Computed values

Within r2SCAN, orthorhombic SnLa (space group Cmcm, no. 63) is found to have a mean atomic volume of 32.3 Å3/atom.
cubic Sn2Co6B (space group Fm-3m, no. 225) was studied in r2SCAN, where its mean atomic volume equals 11.8 Å3/atom.
cubic ordered Cs0.5K0.5Ge (space group P23, no. 195) was studied in r2SCAN, where its mean atomic volume equals 36.9 Å3/atom.
orthorhombic TiZr2Ge6 (space group Cmcm, no. 63) was studied in r2SCAN, where its mean atomic volume equals 17.5 Å3/atom.